DFT results

Task: estimate the RPBE result for the (001) facet of dysprosium ruthenium boride (DyRu2B) [Pnma] (remark: on (001), next to B, Dy and Ru).
Answer: RPBE energy of N2 fragments coadsorbed on neighboring sites -1.83 eV